FeNi$_{14}$CaO$_{16}$ [Cmmm]
functional: r²SCAN+U
net spin moment: 0.1 μB/atom

SnNbTaC [R-3m]
functional: r2SCAN
shear elastic modulus: 96 GPa
Young modulus: 242 GPa